DFT results

Within derived from AMSET without the carriers' screening of phonons (r²SCAN's bands fitted to HSE06's, with spin-orbit coupling), and from the phonons' Boltzmann equation (r²SCAN+rVV10), CdInAsS (space group #160) is found to have a p-type zT_max at 600 K with κ$_{lat}$ extrapolated from 300 K of 0.095.
Na$_3$CuTe$_2$ (space group #62) was studied in derived from AMSET without the carriers' screening of phonons (r²SCAN's bands fitted to HSE06's, with spin-orbit coupling), and from the phonons' Boltzmann equation (r²SCAN+rVV10), where its p-type zT_max at 600 K with κ$_{lat}$ extrapolated from 300 K equals 0.759.
LaPN$_2$ (space group #15) was studied in derived from AMSET without the carriers' screening of phonons (r²SCAN's bands fitted to HSE06's, with spin-orbit coupling), and from the phonons' Boltzmann equation (r²SCAN), where its p-type zT_max at 600 K with κ$_{lat}$ extrapolated from 300 K equals 0.165.
Within derived from AMSET without the carriers' screening of phonons (r²SCAN's bands fitted to HSE06's, with spin-orbit coupling), and from the phonons' Boltzmann equation (r²SCAN+rVV10), Mg$_2$TeSe (space group #160) is found to have a p-type zT_max at 600 K with κ$_{lat}$ extrapolated from 300 K of 0.0477.
Within derived from AMSET without the carriers' screening of phonons (r²SCAN's bands fitted to HSE06's, with spin-orbit coupling), and from the phonons' Boltzmann equation (r²SCAN+rVV10), Ca$_3$Si$_2$P$_4$ (space group #14) is found to have a p-type zT_max at 600 K with κ$_{lat}$ extrapolated from 300 K of 0.072.
NaSb (space group P21/c) was studied in derived from AMSET without the carriers' screening of phonons (r²SCAN's bands fitted to HSE06's, with spin-orbit coupling), and from the phonons' Boltzmann equation (r²SCAN), where its p-type zT_max at 600 K with κ$_{lat}$ extrapolated from 300 K equals 0.981.
Within derived from AMSET without the carriers' screening of phonons (r²SCAN's bands fitted to HSE06's, with spin-orbit coupling), and from the phonons' Boltzmann equation (r²SCAN), skutterudite Ge$_3$Ir$_2$Se$_3$ is found to have a p-type zT_max at 600 K with κ$_{lat}$ extrapolated from 300 K of 0.104.
Within derived from AMSET without the carriers' screening of phonons (r²SCAN's bands fitted to HSE06's, with spin-orbit coupling), and from the phonons' Boltzmann equation (r²SCAN+rVV10), LiGaS2 (space group Pna21) is found to have a p-type zT_max at 600 K with κ$_{lat}$ extrapolated from 300 K of 0.0481.
Within derived from AMSET without the carriers' screening of phonons (r²SCAN's bands fitted to HSE06's, with spin-orbit coupling), and from the phonons' Boltzmann equation (r²SCAN+rVV10), defect chalcopyrite CdAl2Se4 (space group I-4) is found to have a p-type zT_max at 600 K with κ$_{lat}$ extrapolated from 300 K of 0.179.
GaAlAsP (space group #160) was studied in derived from AMSET without the carriers' screening of phonons (r²SCAN's bands fitted to HSE06's, with spin-orbit coupling), and from the phonons' Boltzmann equation (r²SCAN), where its p-type zT_max at 600 K with κ$_{lat}$ extrapolated from 300 K equals 0.072.
Within derived from AMSET without the carriers' screening of phonons (r²SCAN's bands fitted to HSE06's, with spin-orbit coupling), and from the phonons' Boltzmann equation (r²SCAN+rVV10), Li2SrSiTe4 (space group I-42m, tetragonal) is found to have a p-type zT_max at 600 K with κ$_{lat}$ extrapolated from 300 K of 0.232.
Within derived from AMSET without the carriers' screening of phonons (r²SCAN's bands fitted to HSE06's, with spin-orbit coupling), and from the phonons' Boltzmann equation (r²SCAN+rVV10), wurtzite-stannite Cu$_2$CdSiSe$_4$ is found to have a p-type zT_max at 600 K with κ$_{lat}$ extrapolated from 300 K of 0.35.
GeAsSe (space group #52) was studied in derived from AMSET without the carriers' screening of phonons (r²SCAN's bands fitted to HSE06's, with spin-orbit coupling), and from the phonons' Boltzmann equation (r²SCAN+rVV10), where its p-type zT_max at 600 K with κ$_{lat}$ extrapolated from 300 K equals 0.259.
MgZnTeSe (space group R3m) was studied in derived from AMSET without the carriers' screening of phonons (r²SCAN's bands fitted to HSE06's, with spin-orbit coupling), and from the phonons' Boltzmann equation (r²SCAN+rVV10), where its p-type zT_max at 600 K with κ$_{lat}$ extrapolated from 300 K equals 0.054.
Within derived from AMSET without the carriers' screening of phonons (r²SCAN's bands fitted to HSE06's, with spin-orbit coupling), and from the phonons' Boltzmann equation (r²SCAN+rVV10), Al$_2$Te$_2$Se (space group #9) is found to have a p-type zT_max at 600 K with κ$_{lat}$ extrapolated from 300 K of 0.146.
Within derived from AMSET without the carriers' screening of phonons (r²SCAN's bands fitted to HSE06's, with spin-orbit coupling), and from the phonons' Boltzmann equation (r²SCAN), Ag2GaBS4 (space group I-4) is found to have a p-type zT_max at 600 K with κ$_{lat}$ extrapolated from 300 K of 0.91.
Within derived from AMSET without the carriers' screening of phonons (r²SCAN's bands fitted to HSE06's, with spin-orbit coupling), and from the phonons' Boltzmann equation (r²SCAN+rVV10), Cd$_5$SeS$_4$ (space group #82) (temperature: 300) is found to have a p-type zT_max at 600 K with κ$_{lat}$ extrapolated from 300 K of 0.185.
Zn2PN3 (space group Cmc21) was studied in derived from AMSET without the carriers' screening of phonons (r²SCAN's bands fitted to HSE06's, with spin-orbit coupling), and from the phonons' Boltzmann equation (r²SCAN), where its p-type zT_max at 600 K with κ$_{lat}$ extrapolated from 300 K equals 0.0493.
SrSCl (space group #71) was studied in derived from AMSET without the carriers' screening of phonons (r²SCAN's bands fitted to HSE06's, with spin-orbit coupling), and from the phonons' Boltzmann equation (r²SCAN+U), where its p-type zT_max at 600 K with κ$_{lat}$ extrapolated from 300 K equals 0.0559.
Hg$_2$Zn$_2$TeSe$_3$ (space group #5) was studied in derived from AMSET without the carriers' screening of phonons (r²SCAN's bands fitted to HSE06's, with spin-orbit coupling), and from the phonons' Boltzmann equation (r²SCAN+rVV10), where its p-type zT_max at 600 K with κ$_{lat}$ extrapolated from 300 K equals 0.778.
aluminum tantalate (space group #12) was studied in derived from AMSET without the carriers' screening of phonons (r²SCAN's bands fitted to HSE06's, with spin-orbit coupling), and from the phonons' Boltzmann equation (r²SCAN), where its p-type zT_max at 600 K with κ$_{lat}$ extrapolated from 300 K equals 0.0192.
Within derived from AMSET without the carriers' screening of phonons (r²SCAN's bands fitted to HSE06's, with spin-orbit coupling), and from the phonons' Boltzmann equation (r²SCAN+rVV10), cubic indium phosphide (space group #216) is found to have a p-type zT_max at 600 K with κ$_{lat}$ extrapolated from 300 K of 0.082.
TlIn$_5$S$_6$ (space group #11) was studied in derived from AMSET without the carriers' screening of phonons (r²SCAN's bands fitted to HSE06's, with spin-orbit coupling), and from the phonons' Boltzmann equation (r²SCAN+rVV10), where its p-type zT_max at 600 K with κ$_{lat}$ extrapolated from 300 K equals 0.352.
Within derived from AMSET without the carriers' screening of phonons (r²SCAN's bands fitted to HSE06's, with spin-orbit coupling), and from the phonons' Boltzmann equation (r²SCAN+rVV10), MgGa$_2$Te$_4$ (space group #82) is found to have a p-type zT_max at 600 K with κ$_{lat}$ extrapolated from 300 K of 0.344.
Within derived from AMSET without the carriers' screening of phonons (r²SCAN's bands fitted to HSE06's, with spin-orbit coupling), and from the phonons' Boltzmann equation (r²SCAN+rVV10), Sr$_5$As$_2$P$_6$ (space group #12) (temperature: 600, bands: hse06, carriers: holes, doping: 19) is found to have a p-type zT_max at 600 K with κ$_{lat}$ extrapolated from 300 K of 0.173.
Ag$_2$InGaO$_4$ (space group #164) was studied in derived from AMSET without the carriers' screening of phonons (r²SCAN's bands fitted to HSE06's, with spin-orbit coupling), and from the phonons' Boltzmann equation (r²SCAN), where its p-type zT_max at 600 K with κ$_{lat}$ extrapolated from 300 K equals 0.159.
ScVNi$_2$Sn$_2$ (space group #160) was studied in derived from AMSET without the carriers' screening of phonons (r²SCAN's bands fitted to HSE06's, with spin-orbit coupling), and from the phonons' Boltzmann equation (r²SCAN), where its p-type zT_max at 600 K with κ$_{lat}$ extrapolated from 300 K equals 0.555.
Within derived from AMSET without the carriers' screening of phonons (r²SCAN's bands fitted to HSE06's, with spin-orbit coupling), and from the phonons' Boltzmann equation (r²SCAN+rVV10), CuGaTeS (space group I212121) (temperature: 300) is found to have a p-type zT_max at 600 K with κ$_{lat}$ extrapolated from 300 K of 0.316.
Within derived from AMSET without the carriers' screening of phonons (r²SCAN's bands fitted to HSE06's, with spin-orbit coupling), and from the phonons' Boltzmann equation (r²SCAN), magnesium germanium phosphide (space group #122) is found to have a p-type zT_max at 600 K with κ$_{lat}$ extrapolated from 300 K of 0.101.
Cu$_2$MgSiSe$_4$ (space group #121) was studied in derived from AMSET without the carriers' screening of phonons (r²SCAN's bands fitted to HSE06's, with spin-orbit coupling), and from the phonons' Boltzmann equation (r²SCAN), where its p-type zT_max at 600 K with κ$_{lat}$ extrapolated from 300 K equals 0.341.
Within derived from AMSET without the carriers' screening of phonons (r²SCAN's bands fitted to HSE06's, with spin-orbit coupling), and from the phonons' Boltzmann equation (r²SCAN+rVV10), Sn$_2$SiS$_6$ (space group #15) is found to have a p-type zT_max at 600 K with κ$_{lat}$ extrapolated from 300 K of 0.223.
Ag$_2$Ga$_2$Te$_3$S (space group #5) was studied in derived from AMSET without the carriers' screening of phonons (r²SCAN's bands fitted to HSE06's, with spin-orbit coupling), and from the phonons' Boltzmann equation (r²SCAN+rVV10), where its p-type zT_max at 600 K with κ$_{lat}$ extrapolated from 300 K equals 0.894.